{"compound": "amorphous In-Ga-Zn oxide (In:Ga:Zn = 1:3:2)", "system": "O atom (neighbours Ga at 1.81 Å (which has 4 O), Zn at 2.01 Å (4 O), In at 2.17 Å (6 O)), defect-free, quenched sample 1, 1 eV broadening, energy scale calibrated to ZnO's measured peak", "method": "LAK with a full core hole on r²SCAN geometries", "remark": "not checked against measurements; a learned potential made the glass", "maximum cross-section σ_max of the 1st of 4 O K-edge absorption peaks [Mb]": 1.04, "oxygen K-edge photoabsorption cross section at peak 2 of 4 [Mb]": 0.53, "O K-edge XANES intensity at the top of peak 3 of 4 (as a cross section) [Mb]": 0.80, "maximum cross-section of the 4th of 4 peaks in the O K-edge absorption spectrum [Mb]": 0.52}
{"compound": "a-InGaO (In:Ga = 1:1)", "system": "O atom (neighbours Ga at 1.90 Å (which has 5 O), Ga at 2.01 Å (5 O), Ga at 2.07 Å (5 O), In at 2.26 Å (6 O)), defect-free, melt-quenched sample 1, broadened by 1 eV, energy scale aligned to the experimental peak of ZnO", "method": "r²SCAN with a full core hole", "remark": "not checked against measurements; a learned potential made the glass", "maximum cross-section σ_max of the 1st of 5 O K-edge absorption peaks [Mb]": 1.16, "oxygen K-edge photoabsorption cross section at peak 2 of 5 [Mb]": 0.72, "O K-edge XANES intensity at the top of peak 3 of 5 (as a cross section) [Mb]": 0.83, "maximum cross-section of the 4th of 5 peaks in the O K-edge absorption spectrum [Mb]": 0.82, "maximum cross-section of the 5th of 5 peaks in the O K-edge absorption spectrum [Mb]": 0.40}
{"compound": "amorphous InGaZnO4 of low density (4.75 g/cm³)", "system": "O atom (neighbours Ga at 1.84 Å (which has 4 O), In at 2.10 Å (4 O), In at 2.15 Å (6 O); 2.65 Å from the defect) at an O vacancy (charge 0; the missing O was bonded to 1 In, 1 Ga and 2 Zn; nearest metals Zn at 2.1 Å, Ga at 2.2 Å, In at 2.3 Å, Zn at 2.4 Å and Zn at 3.0 Å), 1 eV broadening, energy scale calibrated to ZnO's measured peak", "method": "r²SCAN with a full core hole", "remark": "not checked against measurements; a learned potential made the glass", "maximum cross-section σ_max of the 1st of 3 O K-edge absorption peaks [Mb]": 1.04, "oxygen K-edge photoabsorption cross section at peak 2 of 3 [Mb]": 1.10, "O K-edge XANES intensity at the top of peak 3 of 3 (as a cross section) [Mb]": 0.55}
{"compound": "a-InGaZnO (In:Ga:Zn = 5:1:3)", "system": "O atom (of a hydroxyl; neighbours In at 2.21 Å (which has 6 O), In at 2.25 Å (5 O), In at 2.37 Å (6 O); H at 1.000 Å; 1.0 Å from the defect) at interstitial H (charge +1; as a hydroxyl; nearest metals Zn at 2.3 Å, In at 2.6 Å, In at 2.7 Å, In at 2.8 Å and In at 2.9 Å), convolved with a 1 eV broadening function, energies calibrated on the observed peak of ZnO", "method": "LAK with a full core hole on r²SCAN geometries", "remark": "not checked against measurements; a learned potential made the glass", "maximum cross-section σ_max of the 1st of 3 O K-edge absorption peaks [Mb]": 0.78, "oxygen K-edge photoabsorption cross section at peak 2 of 3 [Mb]": 0.76, "O K-edge XANES intensity at the top of peak 3 of 3 (as a cross section) [Mb]": 1.03}
{"compound": "amorphous In-Ga-Zn oxide (In:Ga:Zn = 5:1:6)", "system": "O atom (neighbours Ga at 1.83 Å (which has 4 O), In at 2.07 Å (5 O), In at 2.19 Å (6 O)), defect-free, quenched sample 2, 1 eV broadening, energy scale calibrated to ZnO's measured peak", "method": "LAK with a full core hole on r²SCAN geometries", "remark": "not checked against measurements; a learned potential made the glass", "maximum cross-section σ_max of the 1st of 2 O K-edge absorption peaks [Mb]": 0.98, "oxygen K-edge photoabsorption cross section at peak 2 of 2 [Mb]": 0.73}
{"compound": "a-InGaZnO (In:Ga:Zn = 2:1:1)", "system": "O atom (of a hydroxyl; neighbours Ga at 1.87 Å (which has 4 O), Ga at 1.94 Å (6 O); H at 1.007 Å; 1.01 Å from the defect) at interstitial H (charge +1; as a hydroxyl; nearest metals Ga at 2.3 Å, In at 2.4 Å, Ga at 2.5 Å, Ga at 2.8 Å and In at 3.0 Å), convolved with a 1 eV broadening function, energies calibrated on the observed peak of ZnO", "method": "LAK with a full core hole on r²SCAN geometries", "remark": "not checked against measurements; a learned potential made the glass", "maximum cross-section σ_max of the 1st of 2 O K-edge absorption peaks [Mb]": 1.15, "oxygen K-edge photoabsorption cross section at peak 2 of 2 [Mb]": 1.25}
{"compound": "amorphous In-Ga-Zn oxide (In:Ga:Zn = 3:1:1)", "system": "O atom (neighbours Ga at 1.89 Å (which has 4 O), Zn at 1.91 Å (5 O), In at 2.11 Å (5 O), In at 2.29 Å (5 O)), defect-free, quenched sample 4, 1 eV broadening, energy scale calibrated to ZnO's measured peak", "method": "r²SCAN with half a core hole", "remark": "not checked against measurements; a learned potential made the glass", "O K-edge XANES peak cross-section (only peak) [Mb]": 1.44}
{"compound": "a-InGaZnO (In:Ga:Zn = 4:2:3)", "system": "O atom (neighbours Ga at 1.90 Å (which has 3 O), In at 2.07 Å (5 O), In at 2.33 Å (6 O), In at 2.40 Å (5 O); 2.42 Å from the defect) at an O vacancy (charge 0; the missing O was bonded to 2 In and 1 Ga; nearest metals Ga at 1.6 Å, In at 1.8 Å, In at 1.9 Å, In at 3.1 Å and Ga at 3.3 Å), convolved with a 1 eV broadening function, energies calibrated on the observed peak of ZnO", "method": "r²SCAN with half a core hole", "remark": "not checked against measurements; a learned potential made the glass", "maximum cross-section σ_max of the 1st of 4 O K-edge absorption peaks [Mb]": 1.05, "oxygen K-edge photoabsorption cross section at peak 2 of 4 [Mb]": 1.13, "O K-edge XANES intensity at the top of peak 3 of 4 (as a cross section) [Mb]": 1.00, "maximum cross-section of the 4th of 4 peaks in the O K-edge absorption spectrum [Mb]": 0.42}
{"compound": "a-InGaO (In:Ga = 3:1)", "system": "O atom (neighbours Ga at 1.86 Å (which has 4 O), In at 2.13 Å (5 O), In at 2.21 Å (5 O); 2.43 Å from the defect) at an O vacancy (charge +2; the missing O was bonded to 3 In and 1 Ga; nearest metals In at 2.2 Å, Ga at 2.3 Å, In at 2.3 Å, In at 2.8 Å and Ga at 3.1 Å), convolved with a 1 eV broadening function, energies calibrated on the observed peak of ZnO", "method": "r²SCAN with half a core hole", "remark": "not checked against measurements; a learned potential made the glass", "maximum cross-section σ_max of the 1st of 3 O K-edge absorption peaks [Mb]": 1.01, "oxygen K-edge photoabsorption cross section at peak 2 of 3 [Mb]": 0.92, "O K-edge XANES intensity at the top of peak 3 of 3 (as a cross section) [Mb]": 0.95}
{"compound": "amorphous In-Ga-Zn oxide (In:Ga:Zn = 1:1:4)", "system": "O atom (neighbours Ga at 1.90 Å (which has 5 O), In at 2.10 Å (6 O), Zn at 2.11 Å (4 O), Zn at 2.20 Å (4 O); 2.79 Å from the defect) at an O vacancy (charge 0; the missing O was bonded to 1 Ga and 3 Zn; nearest metals Zn at 1.5 Å, Ga at 1.6 Å, Zn at 2.2 Å, Zn at 2.6 Å and Zn at 2.8 Å), 1 eV broadening, energy scale calibrated to ZnO's measured peak", "method": "r²SCAN with half a core hole", "remark": "not checked against measurements; a learned potential made the glass; includes a lasting rearrangement of the glass", "maximum cross-section σ_max of the 1st of 3 O K-edge absorption peaks [Mb]": 1.13, "oxygen K-edge photoabsorption cross section at peak 2 of 3 [Mb]": 0.92, "O K-edge XANES intensity at the top of peak 3 of 3 (as a cross section) [Mb]": 0.52}
{"compound": "a-InGaZnO (In:Ga:Zn = 2:2:1)", "system": "O atom (of a hydroxyl; neighbours Ga at 1.82 Å (which has 4 O), In at 2.13 Å (6 O); H at 1.010 Å; 1.01 Å from the defect) at interstitial H (charge +1; as a hydroxyl; nearest metals Ga at 2.3 Å, Ga at 2.3 Å, Zn at 2.4 Å, Zn at 2.5 Å and In at 2.6 Å), convolved with a 1 eV broadening function, energies calibrated on the observed peak of ZnO", "method": "r²SCAN with half a core hole", "remark": "not checked against measurements; a learned potential made the glass; includes a lasting rearrangement of the glass", "maximum cross-section σ_max of the 1st of 3 O K-edge absorption peaks [Mb]": 0.79, "oxygen K-edge photoabsorption cross section at peak 2 of 3 [Mb]": 1.33, "O K-edge XANES intensity at the top of peak 3 of 3 (as a cross section) [Mb]": 0.68}
{"compound": "a-InGaZnO (In:Ga:Zn = 4:1:1)", "system": "O atom (neighbours In at 2.10 Å (which has 5 O), In at 2.19 Å (6 O), In at 2.27 Å (6 O), In at 2.33 Å (6 O)), defect-free, melt-quenched sample 2, broadened by 1 eV, energy scale aligned to the experimental peak of ZnO", "method": "LAK with a full core hole on r²SCAN geometries", "remark": "not checked against measurements; a learned potential made the glass", "maximum cross-section σ_max of the 1st of 2 O K-edge absorption peaks [Mb]": 1.10, "oxygen K-edge photoabsorption cross section at peak 2 of 2 [Mb]": 0.68}